DFT results

We ran ωB97M-V/SMD//B3LYP-D4 with no outer waters on the aqueous [WO2(C3H4O3)(OH)(H2O)]⁻ ion (distorted octahedral, singlet, ligand bound by 1 alcohol O and 1 carboxyl O; ligand, in any protonation state: L-lactate) and found that its intrinsic atomic orbital charge on W is 2.04 e, its intrinsic atomic orbital charge on the L-lactate ligand is -1.17 e, its mean intrinsic atomic orbital charge per oxo ligand is -0.77 e, its intrinsic atomic orbital charge on the hydroxide ligand is -0.45 e, its intrinsic atomic orbital charge on the water ligand is 0.12 e and its intrinsic atomic orbital charge on the most positive H is 0.431 e.